Calculated properties

ALD surface step HCOOH* + Br* → HCOO* + HBr* on Mo(321) with 6.3 nm⁻² of preadsorbed Br, slab cell with a surface area of 1.11 nm² by rev-vdW-DF2 (remark: this method missed its lab check on clean surfaces' barriers; the layer rearranges into a higher form than its reference, and a lower one may exist; it binds differently on the clean surface) -> change in apparent activation energy relative to the clean surface, both measured from the gas phase 1.53 eV
SiH<sub>2</sub>I<sub>2</sub>* ⟶ SiH<sub>2</sub>I* + I* on a 10.1 nm⁻² F-precovered, Si-terminated RhSi(011) surface (MnP type, b < a < c), slab cell with a surface area of 1.58 nm² by r²SCAN+rVV10//rev-vdW-DF2 (remark: the same calculation in rev-vdW-DF2 missed its lab check on clean surfaces' barriers; the layer has a lower arrangement that the search missed; the barrier may be too high, as the path starts above the reactants' lowest state; the surface itself rearranges; counts from the reactant's rearranged layer; the top may be too high, as its layer is in a higher form than the reactant's; may include a further rebuilding of the surface; the clean surface's value is doubtful) -> change in apparent activation energy relative to the clean surface, both measured from the gas phase 2.22 eV
elementary step SiH<sub>3</sub>CH<sub>3</sub>* → CH<sub>3</sub>* + SiH<sub>3</sub>* over Co/Si-terminated CoSi(100) at an iPr-dad precoverage of 0.6 per nm², 1.56 nm² cell, iPr-dad: 1,4-diisopropyl-1,4-diazabutadiene by r²SCAN+rVV10//rev-vdW-DF2 (remark: the same calculation in rev-vdW-DF2 missed its lab check on clean surfaces' barriers; the barrier may be too high, as the path starts above the reactants' lowest state; the clean surface was searched harder than the layer; the slab's lower magnetic state isn't used; the clean surface's value is doubtful; the clean surface's cell may differ in width) -> change in apparent activation energy relative to the clean surface, both measured from the gas phase 0.44 eV
diene decoordination Ru(dmbd)(CO)<sub>3</sub>* → Ru(CO)<sub>3</sub>* + dmbd* on NH-covered Ru(10-15) (5.9 nm⁻²), 1.69 nm² cell, dmbd: 2,3-dimethylbutadiene by optB88-vdW//rev-vdW-DF2 (remark: the same calculation in rev-vdW-DF2 missed its lab check on clean surfaces' barriers; the layer rearranges into a higher form than its reference, and a lower one may exist; the search may have missed a lower arrangement of the layer; the clean surface was searched harder than the layer) -> change in apparent activation energy relative to the clean surface, both measured from the gas phase 1.77 eV
reaction SiH<sub>3</sub>N(CH<sub>3</sub>)<sub>2</sub>* → N(CH<sub>3</sub>)<sub>2</sub>* + SiH<sub>3</sub>* on Si-terminated C54-TiSi<sub>2</sub>(111) precovered with 8.8 Si per nm², slab cell with a surface area of 1.36 nm² by rev-vdW-DF2 (remark: this method missed its lab check on clean surfaces' barriers; it binds differently on the clean surface; the clean surface's value is doubtful) -> change in apparent activation energy relative to the clean surface, both measured from the gas phase 0.39 eV
elementary step *CH<sub>3</sub>CH<sub>2</sub>OH → *CH<sub>2</sub>CH<sub>2</sub>OH + *H on Rh(111) in the presence of 1.9 adsorbed MeCp per nm², slab cell with a surface area of 1.57 nm² by RPBE//rev-vdW-DF2 (remark: it binds differently on the clean surface; the clean surface's cell may differ in width) -> change in apparent activation energy relative to the clean surface, both measured from the gas phase 0.40 eV
reaction Si2Cl6* → 2 SiCl3* on Si-terminated tetragonal MoSi2(112) precovered with 1.8 C6H6 per nm², slab cell with a surface area of 1.65 nm² by r²SCAN+rVV10//rev-vdW-DF2 (remark: the same calculation in rev-vdW-DF2 missed its lab check on clean surfaces' barriers; the clean surface's value is doubtful; only an estimate, as no saddle converged; the clean surface's cell may differ in width; further bonds break past the saddle) -> change in apparent activation energy relative to the clean surface, both measured from the gas phase 0.53 eV
adsorbed SiH<sub>3</sub>CH<sub>3</sub> splitting into adsorbed CH<sub>3</sub> and adsorbed SiH<sub>3</sub> on the Si-terminated (111) facet of NiSi<sub>2</sub>, precovered with 1.7 PF<sub>3</sub> nm⁻², slab cell with a surface area of 1.15 nm² by r²SCAN+rVV10//rev-vdW-DF2 (remark: the same calculation in rev-vdW-DF2 missed its lab check on clean surfaces' barriers; it binds differently on the clean surface) -> change in apparent activation energy relative to the clean surface, both measured from the gas phase -0.01 eV
the reaction Al(CH3)2Cl* → Al(CH3)Cl* + CH3* on Al-terminated θ-CuAl2(001) precovered with 1.1 iPr-amd per nm², 1.83 nm² cell, iPr-amd: N,N'-diisopropylacetamidinate by r²SCAN+rVV10//rev-vdW-DF2 (remark: the same calculation in rev-vdW-DF2 missed its lab check on clean surfaces' barriers; the clean surface's cell may differ in width) -> change in apparent activation energy relative to the clean surface, both measured from the gas phase 0.08 eV
surface reaction TaBr<sub>5</sub>* → TaBr<sub>4</sub>* + Br* over Al-terminated Al<sub>3</sub>Ta(110) with a preadsorbed Br density of 7.2 per nm², slab cell with a surface area of 1.4 nm² by optB88-vdW//rev-vdW-DF2 (remark: the same calculation in rev-vdW-DF2 missed its lab check on clean surfaces' barriers; the layer has a lower arrangement that the search missed; the surface itself rearranges; the layer rearranges into a higher form than its reference, and a lower one may exist; may include a further rebuilding of the surface; only an estimate, as no saddle converged; it binds differently on the clean surface) -> change in apparent activation energy relative to the clean surface, both measured from the gas phase 2.58 eV
the reaction Ni(CH2CHCH2)2* → Ni(CH2CHCH2)(CH2CCH2)* + H* on Ni-terminated δ-Ni2Si(100) (axes b < a < c) precovered with 5.7 Cl per nm², 1.05 nm² cell by rev-vdW-DF2 (remark: this method missed its lab check on clean surfaces' barriers; the layer rearranges into a higher form than its reference, and a lower one may exist; DFT didn't follow the whole path; it binds differently on the clean surface) -> change in apparent activation energy relative to the clean surface, both measured from the gas phase 1.52 eV
the reaction SiH3N(CH3)2* → N(CH3)2* + SiH3* on Si-terminated Mo3Si(110) precovered with 16.3 O per nm², 1.35 nm² cell by RPBE//rev-vdW-DF2 (remark: the barrier may be too high, as the path starts above the reactants' lowest state; the surface itself rearranges; counts from the reactant's rearranged layer; the top may be too high, as its layer is in a higher form than the reactant's; the search may have missed a lower arrangement of the layer; may include a further rebuilding of the surface; it binds differently on the clean surface) -> change in apparent activation energy relative to the clean surface, both measured from the gas phase 1.42 eV
the reaction WO2Cl2* → WO2Cl* + Cl* on Si-terminated tetragonal WSi2(112) precovered with 4.0 N(CH3)2 per nm², 1.24 nm² cell by r²SCAN+rVV10//rev-vdW-DF2 (remark: the same calculation in rev-vdW-DF2 missed its lab check on clean surfaces' barriers; the saddle has no imaginary mode on a rigid slab; the surface itself rearranges; the layer rearranges into a higher form than its reference, and a lower one may exist) -> change in apparent activation energy relative to the clean surface, both measured from the gas phase 1.38 eV
the reaction H2O* → OH* + H* on Ir(111) precovered with 1.9 (EtCp) per nm², 1.61 nm² cell by rev-vdW-DF2 (remark: this method missed its lab check on clean surfaces' barriers; it binds differently on the clean surface; the clean surface's cell may differ in width) -> change in apparent activation energy relative to the clean surface, both measured from the gas phase -0.04 eV
elementary step Ni(CO)<sub>4</sub>* → Ni(CO)<sub>3</sub>* + CO* on NiSi(111) (Ni/Si termination) precovered with 2.6 N(CH<sub>3</sub>)<sub>2</sub> per nm², slab cell with a surface area of 1.16 nm² by rev-vdW-DF2 (remark: this method missed its lab check on clean surfaces' barriers; the layer rearranges into a higher form than its reference, and a lower one may exist; it binds differently on the clean surface; the clean surface's value is doubtful) -> change in apparent activation energy relative to the clean surface, both measured from the gas phase 0.89 eV
SiH<sub>3</sub>Cl(a) → SiH<sub>2</sub>Cl(a) + H(a) on Si-terminated TaSi<sub>2</sub>(10-12) predosed to a coverage of 6.5 I atoms/nm², slab cell with a surface area of 1.53 nm² by r²SCAN+rVV10//rev-vdW-DF2 (remark: the same calculation in rev-vdW-DF2 missed its lab check on clean surfaces' barriers; the barrier may be far too high, as the path may not begin at the reactant's lowest pose; the surface itself rearranges; the layer rearranges into a higher form than its reference, and a lower one may exist; the search may have missed a lower arrangement of the layer; getting through the layer probably has a higher barrier; it binds differently on the clean surface; the top lies below the separated reactants or products) -> change in apparent activation energy relative to the clean surface, both measured from the gas phase 1.60 eV
cleavage of AlCl3* into AlCl2* and Cl* on the (110) face of Al/Ni-terminated NiAl predosed with 2.4 acac per square nanometre, 1.64 nm² cell, acac: acetylacetonate by RPBE//rev-vdW-DF2 (remark: the saddle has no imaginary mode on a rigid slab; the clean surface's cell may differ in width) -> change in apparent activation energy relative to the clean surface, both measured from the gas phase 0.60 eV
the reaction Co(acac)3* → Co(CH3C(O)CHC(CH2)O)(acac)2* + H* on Si-terminated CoSi2(111) precovered with 4.0 CH3 per nm², 1.49 nm² cell, acac: acetylacetonate by rev-vdW-DF2 (remark: this method missed its lab check on clean surfaces' barriers; it binds differently on the clean surface) -> change in apparent activation energy relative to the clean surface, both measured from the gas phase 0.53 eV
reaction Ti(N(CH3)2)2Cl2* → Ti(N(CH3)2)2Cl* + Cl* on Al-terminated Al3Ti(110) precovered with 17.9 Ti per nm², slab cell with a surface area of 1.4 nm² by r²SCAN+rVV10//rev-vdW-DF2 (remark: the same calculation in rev-vdW-DF2 missed its lab check on clean surfaces' barriers; the surface itself rearranges; may include the slab's own magnetism; the program warned about an electronic state; the layer rearranges into a lower form than its reference) -> change in apparent activation energy relative to the clean surface, both measured from the gas phase -4.49 eV
reaction IrF6* + Si* → IrF5* + SiF* on Si-terminated IrSi(011) (axes b < a < c) precovered with 7.6 Si per nm², slab cell with a surface area of 1.57 nm² by r²SCAN+rVV10//rev-vdW-DF2 (remark: the same calculation in rev-vdW-DF2 missed its lab check on clean surfaces' barriers; the surface itself rearranges; the clean surface's value is doubtful; only an estimate, as no saddle converged; it binds differently on the clean surface; the top lies below the separated reactants or products) -> change in apparent activation energy relative to the clean surface, both measured from the gas phase -2.26 eV
the reaction RuF5* → RuF4* + F* on Al-terminated RuAl(100) precovered with 14.9 H per nm², 1.07 nm² cell by optB88-vdW//rev-vdW-DF2 (remark: the same calculation in rev-vdW-DF2 missed its lab check on clean surfaces' barriers; the layer rearranges into a higher form than its reference, and a lower one may exist; the clean surface's value is doubtful) -> change in apparent activation energy relative to the clean surface, both measured from the gas phase -0.07 eV
surface reaction AlI<sub>3</sub>(ads) → AlI<sub>2</sub>(ads) + I(ads) on Al/Ir-terminated IrAl(110) with 15.6 Ir adatoms per nm², slab cell with a surface area of 1.02 nm² by rev-vdW-DF2 (remark: this method missed its lab check on clean surfaces' barriers; the clean surface's value is doubtful) -> change in apparent activation energy relative to the clean surface, both measured from the gas phase -0.21 eV
reaction Sc(Me-amd)Cp2* + H* → ScCp2* + HMe-amd* on Al/Sc-terminated Al3Sc(111) precovered with 6.9 H per nm², 2.03 nm² cell, HMe-amd: N,N'-dimethylacetamidine, Me-amd: N,N'-dimethylacetamidinate by rev-vdW-DF2 (remark: this method missed its lab check on clean surfaces' barriers; the layer rearranges into a higher form than its reference, and a lower one may exist; the search may have missed a lower arrangement of the layer; only an estimate, as no saddle converged; the clean surface's cell may differ in width; the clean surface's value is doubtful) -> change in apparent activation energy relative to the clean surface, both measured from the gas phase 0.32 eV
the reaction SiH2I2* → SiH2I* + I* on Si-terminated NbSi2(10-12) precovered with 3.9 N(CH3)2 per nm², 1.53 nm² cell by optB88-vdW//rev-vdW-DF2 (remark: the same calculation in rev-vdW-DF2 missed its lab check on clean surfaces' barriers; the layer rearranges into a higher form than its reference, and a lower one may exist; only an estimate, as no saddle converged; it binds differently on the clean surface) -> change in apparent activation energy relative to the clean surface, both measured from the gas phase 1.81 eV
the reaction Si2Cl6* → 2 SiCl3* on Si-terminated PtSi(011) (axes b < a < c) precovered with 3.8 PF3 per nm², 1.58 nm² cell by RPBE//rev-vdW-DF2 (remark: the layer has a lower arrangement that the search missed; the surface itself rearranges; only an estimate, as no saddle converged; the clean surface's value is doubtful; it binds differently on the clean surface) -> change in apparent activation energy relative to the clean surface, both measured from the gas phase 2.05 eV